Task: estimate the r²SCAN+rVV10 result for initially clean rutile SnO2(110) with 0.8 O atoms per nm² each replaced by 2 Br atoms (cell area 1.29 nm²) (remark: from a provisional projection; sensitive to the slab's thickness).
Answer: mean ICOHP of the intact Sn–O back bonds before modification, for surface Sn bonded to 1 Br of the added atoms -4.54 eV and mean ICOHP of the intact Sn–O back bonds after modification, for surface Sn bonded to 1 added Br -4.57 eV

Q: What does r²SCAN+rVV10 give for initially bare tetragonal SrTiO3(001), SrO-ended, after replacing 7.4 O per nm² by S (1.21 nm² cell) (remark: a rebuilt layer, which a real surface needn't reach; from a provisional projection)?
A: The mean ICOHP of the intact Ti–O back bonds before modification, for surface Ti bonded to 1 S of the added atoms is -4.44 eV and the mean ICOHP of the intact Ti–O back bonds after modification, for surface Ti bonded to 1 added S is -4.61 eV.

Q: What does r²SCAN+rVV10 give for a rearranged form of bare β-Ga2O3(010), after adsorbing 15.3 HCl per nm² (1.37 nm² cell) (remark: a rebuilt layer, which a real surface needn't reach; from a provisional projection)?
A: The mean ICOHP of the intact Ga–O back bonds before modification, for surface Ga bonded to 1 Cl of the added atoms is -5.10 eV.

Task: estimate the r²SCAN+rVV10 result for hydroxylated m-ZrO2(001) (7.5 bridging OH/nm²) after adsorption of 7.5 HCl/nm² (cell area 1.07 nm²) (remark: a rebuilt layer, which a real surface needn't reach; from a provisional projection).
Answer: mean ICOHP of the intact Zr–O back bonds before modification, for surface Zr bonded to 1 Cl of the added atoms -4.32 eV and mean ICOHP of the intact Zr–O back bonds after modification, for surface Zr bonded to 1 added Cl -4.16 eV